Computed values

Mg3RhIn (C2/m) / r2SCAN / interband ε2 (0.5 eV) 92 / interband ε2 (0.75 eV) 45 / interband ε2 (1 eV) 29 / interband ε2 (1.25 eV) 26 / interband ε2 (1.5 eV) 20 / interband ε2 (2 eV) 17
Ca2Pt6BP (Pmmn, No. 59) / r2SCAN / interband ε2 (0.5 eV) 75 / interband ε2 (0.75 eV) 51 / interband ε2 (1 eV) 37 / interband ε2 (1.25 eV) 29 / interband ε2 (1.5 eV) 21 / interband ε2 (2 eV) 15
IrAl2 (Cmcm) / r2SCAN / interband ε2 (3 eV) 11 / interband ε2 (5 eV) 12
Sc2MoMn (P4mm, No. 99) / r2SCAN / interband ε2 (0.5 eV) 51 / interband ε2 (0.75 eV) 47 / interband ε2 (1 eV) 47 / interband ε2 (1.25 eV) 39 / interband ε2 (1.5 eV) 30 / interband ε2 (2 eV) 19
Y2Cu4Ga3Si (P-4m2, No. 115) / r2SCAN / interband ε2 (3 eV) 9.8 / interband ε2 (5 eV) 8.8
Ho5Mg24 (I-43m, No. 217) / r2SCAN / interband ε2 (3 eV) 8.2 / interband ε2 (5 eV) 2.7
La2MgPd3As4 (P-4m2, No. 115) / r2SCAN / interband ε2 (3 eV) 14 / interband ε2 (5 eV) 7.4
Ag2AuGa (P4/mmm) / r2SCAN / interband ε2 (0.5 eV) 34 / interband ε2 (0.75 eV) 29 / interband ε2 (1 eV) 28 / interband ε2 (1.25 eV) 25 / interband ε2 (1.5 eV) 16 / interband ε2 (2 eV) 9.1